DFT results

| Formula | Symmetry | Case | Functional | Remark | Result |
|---|---|---|---|---|---|
| Mn5Ru | P-62m | - | PBEsol | - | average DOS within approximately ±0.2 eV of the Fermi level 1.232 states/eV per atom |
| Ti₄CoCu | #123 | +1% (110) biaxial strain | AM05 | - | average DOS within approximately ±0.2 eV of the Fermi level 0.687 states/eV per atom; spin polarization P close to the Fermi level -0.26 %; maximum site-projected spin moment 0.199 μB |
| BaScGeF | #129 | using the BaAlGeF cell parameters | HSE06 | doubtful | computed band gap 0.26 eV |
| LaMn2SiN | Cmcm | +0.75% uniaxial strain along [100] | HSE06 | doubtful: the k-points may have missed a band edge, or a crossing of bands | computed direct gap E_g,dir 0.201 eV |
| TiNiZn₅ | #123 | - | MS1 | - | average DOS within approximately ±0.2 eV of the Fermi level 0.440 states/eV per atom |
| CdMoF₆ | #148 | - | PBEsol | - | mean atomic volume 15.4 Å³/atom |
| SrFe2Se6 | P-31m | at 1.5 GPa | PBEsol+SOC | doubtful: the cells may differ in a second way, such as a distortion that only some of them made, so their differences needn't come from the stated change | average DOS within approximately ±0.2 eV of the Fermi level 0.632 states/eV per atom; maximum site-projected spin moment 0.878 μB; magnitude of the largest atomic orbital magnetic moment 0.063 μB |
| Y2ScNi9 | R-3m | - | SevenNet-0 (machine-learned potential) | - | elastic stiffness c44 44.00 GPa; Poisson's ratio ν_H in the Hill approximation 0.344; longitudinal sound speed in the polycrystalline material 5.318 km/s; transverse sound velocity v_t of the polycrystalline aggregate 2.594 km/s; Debye temperature from elastic constants 359.4 K |